Simulation summary

| Formula | Symmetry | System | Functional | Remark | Result |
|---|---|---|---|---|---|
| trigonal V$_{2}$HfC$_{2}$N | P3m1, no. 156 | at the lattice parameters of HfTi$_{2}$C$_{2}$N | HSE06 | - | calculated band gap 0.00 eV |
| Sr3Ag2Mg2P4 | P-3m1 | - | PBEsol | - | density 4.337 g/cm³; mean distance to the nearest neighbour 2.719 Å; lattice constant a 4.324 Å; lattice constant c 15.40 Å; mean distance from the Mg site to its 4 nearest neighbours 2.617 Å |
| monoclinic PbSnAu$_{2}$Ag$_{2}$O$_{4}$ | C2, no. 5 | - | r2SCAN | - | calculated smallest direct gap 1.223 eV |
| hexagonal HfTe$_{2}$ | P6$_{3}$mc, no. 186 | +2% (0001) biaxial strain | HSE06 | - | calculated smallest direct gap 1.184 eV |
| TiMg | P4/nmm | - | r2SCAN+D3(BJ)-ATM | doubtful | density of states within about 0.2 eV of the Fermi level 0.513 states/eV per atom; mean Fermi velocity 3.051 10⁵ m/s |
| tetragonal LuMgNO | P4/mmm, no. 123 | - | r2SCAN | without LO-TO splitting | top optical phonon 545 cm⁻¹ |
| BaIr2BP | I4mm | - | HSE06 | - | calculated band gap 0.00 eV |
| triclinic AuRbSeSO$_{8}$ | P1, no. 1 | - | LDA | - | energy of mixing from RbAuS2O8 and RbAuSe2O8 in the P-1 structure 2.078 meV/atom |